DFT results

We ran LAK on Al₆Cu₂PtRu₃ in I4mm, No. 107 (remark: doubtful: it includes the strain energy of another functional's geometry) and found that its formation energy is -0.70 eV atom⁻¹.
We ran DFT (r2SCAN) on LaBa in Cmmm, No. 65 and found that its formation energy is 0.21 eV atom⁻¹.
When PtNiMo₂Ti₈ in I4/mmm, No. 139 is calculated with DFT (r2SCAN), the formation energy is -0.27 eV atom⁻¹.
When PtSrH₄ in Immm, No. 71 is calculated with MS2 (remark: doubtful: it includes the strain energy of another functional's geometry), the formation energy is -0.53 eV atom⁻¹.